DFT results

1. Nb1 O6 Sc1 Sr2 (space group P4/mcc, no. 124): r2SCAN (remark: doubtful) average electron effective mass 0.93 m_e
2. Ca1 Cl6 Cs1 Sb1 (space group P312, no. 149): LDA average electron effective mass 0.98 m_e
3. Al2 Ga1 N4 Sc1 (space group I-4m2, no. 119): v2-sregTM average electron effective mass 0.32 m_e
4. LiZn2AlSe4 (space group I-4), on the lattice of LiCd2AlSe4: r2SCAN average electron effective mass 0.18 m_e
5. Br1 Cl1 Cs6 O2 (space group Cmmm, no. 65): PBEsol average electron effective mass 0.35 m_e
6. As4 Cd1 Ga4 Se1 (space group Cm, no. 8), on the lattice of CdGa4P4Se: r2SCAN average electron effective mass 0.08 m_e
7. Hf3ZrO8 (space group P-4m2), -3% biaxial strain in the (001) plane: r2SCAN average electron effective mass 1.21 m_e
8. Cl1 Ge1 H3 (space group Cmc2_1, no. 36): LDA average electron effective mass 0.55 m_e
9. F1 O2 Rb1 Se1 (space group P2_1/m, no. 11): r2SCAN (remark: doubtful) average electron effective mass 1.16 m_e
10. Al4 Ga1 Sb5 (space group I-4, no. 82): mBJ (remark: doubtful) average electron effective mass 0.20 m_e
11. Br1 Ga1 S1 (space group Amm2, no. 38): SCAN+rVV10 average electron effective mass 0.31 m_e
12. Rb2SrSn2Te4 (space group C2/m): r2SCAN average electron effective mass 0.26 m_e